Calculated properties

Al(iPr-amd)I adsorbed on Al/Co-terminated CoAl(110), iPr-amd: N,N'-diisopropylacetamidinate; rev-vdW-DF2 (remark: a bond is so stretched that an adsorbate may be little more than its pieces; some starts fell apart, so it may be short-lived); largest Al-N bond length inside the adsorbate 1.94 Å; largest C-N bond length inside the adsorbate 1.46 Å